{"compound": "BaAuBi", "space_group": "P63/mmc", "method": "r²SCAN+rVV10", "calculated band gap Eg [eV]": 0.00}
{"compound": "orthorhombic Ca2BeAs2", "space_group": "Ibam, #72", "method": "r²SCAN+rVV10", "calculated band gap Eg [eV]": 0.96}
{"compound": "tetragonal Ce2N2Te", "space_group": "I4/mmm, #139", "method": "r²SCAN+rVV10", "calculated band gap Eg [eV]": 0.82}
{"compound": "cubic Y3PbB", "space_group": "Pm-3m, #221", "method": "r2SCAN meta-GGA", "calculated band gap Eg [eV]": 0.00}
{"compound": "tetragonal SrBe2N2", "space_group": "I4/mcm, #140", "method": "HSE06 hybrid DFT", "calculated band gap Eg [eV]": 3.06}
{"compound": "orthorhombic NbO2Br", "space_group": "Ama2, #40", "method": "HSE06 hybrid DFT", "calculated band gap Eg [eV]": 2.80}
{"compound": "rhombohedral ScBe3AlC3", "space_group": "R3m, #160", "method": "HSE06 hybrid DFT", "calculated band gap Eg [eV]": 1.23}
{"compound": "rhombohedral ScAlCO", "space_group": "R-3m, #166", "method": "HSE06 hybrid DFT", "calculated band gap Eg [eV]": 1.18}